1. La2Ga7Al in P-4m2: r²SCAN quadrupole coupling size (Al) 7.16 MHz, highest NQR line (Al) 2.15 MHz
2. Ir₂Ti₆N in C2/m: r²SCAN plasma frequency 3.15 eV, rms Fermi velocity 2.59 ×10⁵ m/s, resistivity times mean free path 13.8 ×10⁻¹⁶ Ω m², lowest plasma frequency 2.96 eV, highest plasma frequency 3.48 eV, resistivity times mean free path along best axis 11.9 ×10⁻¹⁶ Ω m²